Computed values

Q: What does HISS give for a (110) slab of Fe1 Ga1 Hf1 Ru1 [F-43m] (4.3 Å slab) (remark: doubtful: it includes the strain energy of another functional's geometry)?
A: The E_surf is 1.4 J/m².

Q: What does r²SCAN+rVV10 give for a (100) slab of Bi1 Co1 Zr3 [P21/m] (13.5 Å slab)?
A: The E_surf is 1.3 J/m².

Q: What does MS0 give for a (001) slab of Ba2 O4 V1 [I4/mmm] (6.6 Å slab) (remark: doubtful: it includes the strain energy of another functional's geometry)?
A: The E_surf is 0.3 J/m².

Q: What does DFT (r2SCAN) give for a (001) slab of Sc3 Se2 Si1 [Immm] (11.5 Å slab)?
A: The E_surf is 0.9 J/m².

Task: estimate the DFT-PBEsol result for a (10-10) slab of Au3 Ca4 Rh1 [R-3m] (5.7 Å slab).
Answer: E_surf 0.8 J/m²

Q: What does PET-OMat-S (machine-learned potential) give for a (110) slab of In1 Ru1 Sc1 [I4mm] (7.1 Å slab)?
A: The E_surf is 1.2 J/m².

Task: estimate the DFT-PBEsol result for the (100) surface of HgZn4S4Se [Imm2] (5.8 Å film).
Answer: E_surf 0.5 J/m²

Q: What does rSCAN give for the (10-10) surface of PbSnSSe [R-3m] (6.0 Å film) (remark: doubtful: it includes the strain energy of another functional's geometry)?
A: The E_surf is 0.3 J/m².

Task: estimate the r²SCAN+SOC result for a (110) slab of Ca1 In1 La1 Zn1 [F-43m] (8.0 Å slab) (remark: doubtful: it includes the strain energy of another functional's geometry).
Answer: E_surf 0.8 J/m²

Task: estimate the DFT (LDA) result for a (010) slab of Ga5 Rh6 Sc1 [Cmmm] (19.2 Å slab) (remark: doubtful: it includes the strain energy of another functional's geometry).
Answer: E_surf 1.8 J/m²

Task: estimate the DFT (r2SCAN) result for the (100) surface of Hf3Si [I4/mmm] (4.1 Å film).
Answer: E_surf 1.7 J/m²

Task: estimate the PET-OMat-S (machine-learned potential) result for a (110) slab of Ga1 Ru4 Ti5 [P4/mmm] (6.5 Å slab).
Answer: E_surf 2.2 J/m²

Q: What does DFT (r2SCAN) give for a (11-20) slab of Fe2 Ni1 Pt1 [R-3m] (6.5 Å slab)?
A: The E_surf is 2.0 J/m².

Task: estimate the r²SCAN+SOC result for a (0001) slab of Pt3 Te8 [R-3] (7.2 Å slab) (remark: doubtful: it includes the strain energy of another functional's geometry).
Answer: E_surf 0.4 J/m²

Q: What does DFT (r2SCAN) give for the (001) surface of Zr2Ti2N3 [C2/m] (5.1 Å film)?
A: The E_surf is 2.1 J/m².

Task: estimate the DFT-PBEsol result for a (100) slab of Hf4 Pd1 Rh1 [Cmmm] (6.9 Å slab).
Answer: E_surf 2.1 J/m²